{"formula": "monoclinic ordered SrHf₀.₅Ti₀.₅O₃", "sg": "No. 12", "case": "vanadium-on-titanium substitution, substituted fraction x = 1/4", "xc": "r2SCAN+rVV10", "ΔE_sub [eV]": 2.34}
{"formula": "trigonal ZrHf₂C₂N (112̄0) surface", "sg": "No. 164", "case": "4.9 Å slab", "xc": "DFT-r2SCAN", "mean nearest-neighbour distance [angstrom]": 2.240, "slab thickness between the outermost nuclei [angstrom]": 3.236, "minimum atomic pair distance r_min [angstrom]": 2.213}
{"formula": "Sr2CdO3", "sg": "P-3m1", "case": "(11-20) surface, 10.6 Å film", "xc": "DFT-HSE06", "calculated band gap [eV]": 2.84}
{"formula": "orthorhombic HgTl₂Se₂", "sg": "No. 55", "xc": "DFT-PBEsol", "formation enthalpy [eV atom⁻¹]": -0.24}
{"formula": "Ta3In", "sg": "Pm-3n", "case": "Ag substituting for In, 1 in 8", "xc": "DFT-HSE06", "near-Fermi-level density of states (DOS, window half-width ≈ 0.4 eV) [states/eV per atom]": 0.914}
{"formula": "NaCl-type yttrium antimonide (001) surface", "case": "9.2 Å slab", "xc": "DFT-HSE06", "work function [eV]": 3.89}
{"formula": "A15 V3Si", "sg": "Pm-3n", "xc": "DFT-r2SCAN", "unit-cell parameter a [angstrom]": 4.678, "experiment": "a = 4.712 Å"}
{"formula": "Sn₄Cu₂Ag", "case": "thin (101̄1)-oriented layer, about 7 Å thick, orientation given in the ordered crystal's axes, with indium in place of the outermost tin", "xc": "DFT-HSE06", "remark": "doubtful", "near-Fermi-level density of states (DOS, window half-width ≈ 0.2 eV) [states/eV per atom]": 0.453}
{"formula": "tetragonal RhMnBaP₂ (100) surface", "sg": "No. 119", "case": "5.9 Å slab", "xc": "HISS", "calculated band gap [eV]": 0.00}
{"formula": "rhombohedral MnPbMg₂O₆", "sg": "No. 146", "xc": "DFT-HSE06", "net spin moment [Bohr magnetons per atom]": 0.30}
{"formula": "tetragonal BiSn₂Ga₂", "sg": "No. 139", "xc": "DFT-r2SCAN", "formation enthalpy [eV atom⁻¹]": 0.19}
{"formula": "Ru4SbAs3S4", "sg": "P1", "xc": "DFT-HSE06", "ρ [g/cm^3]": 7.381, "mean nearest-neighbour distance [angstrom]": 2.342, "unit-cell parameter a [angstrom]": 5.962, "b-axis lattice constant [angstrom]": 5.946, "c-axis length [angstrom]": 6.046, "mean interatomic distance between arsenic and its 4 nearest neighbouring atoms [angstrom]": 2.450}